DFT results

Crystal & Space group & Method & V/N [A^3/atom] \\
\hline
PtPrGeSi$_2$ & Imm2, #44 & r²SCAN & 19 \\
InBr$_2$F & C2/m, #12 & r2SCAN+rVV10 & 28 \\